rhombohedral YNaS2 [R-3m] was studied in r²SCAN, where its clamped-ion dielectric permittivity ε(∞) equals 4.74, its wavenumber of the softest optical phonon equals 128 cm-1 and its frequency of the highest phonon mode equals 333 cm-1.
Within r²SCAN, rhombohedral TlCsI2F4 [R-3m] is found to have a clamped-ion dielectric permittivity ε(∞) of 3.29, a min. optical phonon freq. (Γ point) of 7 cm-1 and a highest phonon frequency at Γ with the non-analytical term correction of 489 cm-1.
Within r²SCAN, orthorhombic ZnNaRbTe2 [Cccm] is found to have a clamped-ion dielectric permittivity ε(∞) of 4.90.
Within r²SCAN, tetragonal Li2NaAs [I-4m2] is found to have a clamped-ion dielectric permittivity ε(∞) of 7.13, a min. optical phonon freq. (Γ point) of 44 cm-1, a highest phonon frequency at Γ with the non-analytical term correction of 402 cm-1 and a mean polar phonon frequency of 56 cm-1.
Within r²SCAN, PbHgSnTe3 [R3m] is found to have a clamped-ion dielectric permittivity ε(∞) of 20.02.
Within r²SCAN, monoclinic HgBi2Se2Br4 [C2/m] is found to have a clamped-ion dielectric permittivity ε(∞) of 7.15, a min. optical phonon freq. (Γ point) of -10 cm-1 and a highest phonon frequency at Γ with the non-analytical term correction of 231 cm-1.
monoclinic LuLi3F6 [C2] was studied in r²SCAN, where its clamped-ion dielectric permittivity ε(∞) equals 2.04.
Ba3V2O8 [R-3m] was studied in r²SCAN, where its clamped-ion dielectric permittivity ε(∞) equals 3.68, its min. optical phonon freq. (Γ point) equals 41 cm-1 and its highest phonon frequency at Γ with the non-analytical term correction equals 935 cm-1.
Within r²SCAN, cubic Pa2CaN4 [Fd-3m] is found to have a clamped-ion dielectric permittivity ε(∞) of 6.33, a min. optical phonon freq. (Γ point) of 73 cm-1 and a highest phonon frequency at Γ with the non-analytical term correction of 610 cm-1.
monoclinic SrBaNCl [P2_1/m] was studied in r²SCAN, where its clamped-ion dielectric permittivity ε(∞) equals 4.58.
Within r²SCAN, tetragonal AlKTe2 [I4/mcm] is found to have a clamped-ion dielectric permittivity ε(∞) of 5.71.
NaSc(SO4)2 [R3] was studied in r²SCAN, where its clamped-ion dielectric permittivity ε(∞) equals 2.34.
Within r²SCAN, monoclinic TlGeI2Cl [Cm] is found to have a clamped-ion dielectric permittivity ε(∞) of 7.86.
palmierite-type V2Sr3O8 was studied in r²SCAN, where its clamped-ion dielectric permittivity ε(∞) equals 3.59, its min. optical phonon freq. (Γ point) equals -67 cm-1 and its highest phonon frequency at Γ with the non-analytical term correction equals 973 cm-1.
Within r²SCAN, defect chalcopyrite Ga2ZnSe4 [I-4] is found to have a clamped-ion dielectric permittivity ε(∞) of 6.83.
orthorhombic TaO2I [Cmcm] was studied in r²SCAN, where its clamped-ion dielectric permittivity ε(∞) equals 5.87, its min. optical phonon freq. (Γ point) equals 31 cm-1, its highest phonon frequency at Γ with the non-analytical term correction equals 792 cm-1, its largest principal value of Z*(Ta) equals 9.80 e and its greatest of the three principal refractive indices equals 2.52.
monoclinic Be2P2O7 [C2/m] was studied in r²SCAN, where its clamped-ion dielectric permittivity ε(∞) equals 2.24.
Within r²SCAN, cubic PtLaSb [F-43m] is found to have a clamped-ion dielectric permittivity ε(∞) of 20.25, a min. optical phonon freq. (Γ point) of 79 cm-1 and a highest phonon frequency at Γ with the non-analytical term correction of 154 cm-1.
Within HSE, monoclinic Mg7H12F2 [Cm] is found to have a clamped-ion dielectric permittivity ε(∞) of 2.36, a min. optical phonon freq. (Γ point) of 47 cm-1 and a highest phonon frequency at Γ with the non-analytical term correction of 1456 cm-1.
monoclinic HfLi4Te2I4 [P2/m] was studied in r²SCAN, where its clamped-ion dielectric permittivity ε(∞) equals 5.99, its wavenumber of the softest optical phonon equals 28 cm-1, its highest phonon frequency at Γ with the non-analytical term correction equals 304 cm-1, its greatest of the three principal refractive indices equals 2.87 and its largest principal value of Z*(Hf) equals 9.49 e.
trigonal Lu2LiO2N [P-3m1] was studied in r²SCAN, where its clamped-ion dielectric permittivity ε(∞) equals 4.96, its min. optical phonon freq. (Γ point) equals 80 cm-1 and its highest phonon frequency at Γ with the non-analytical term correction equals 626 cm-1.
Within r²SCAN, Cs2S3 [Cmc21] is found to have a clamped-ion dielectric permittivity ε(∞) of 3.70.
Within r²SCAN, rhombohedral MgGeF6 [R-3] is found to have a clamped-ion dielectric permittivity ε(∞) of 2.00, a min. optical phonon freq. (Γ point) of 119 cm-1 and a highest phonon frequency at Γ with the non-analytical term correction of 715 cm-1.
GaAlP2 [P-4m2] was studied in HSE, where its clamped-ion dielectric permittivity ε(∞) equals 8.06, its min. optical phonon freq. (Γ point) equals 130 cm-1 and its highest phonon frequency at Γ with the non-analytical term correction equals 482 cm-1.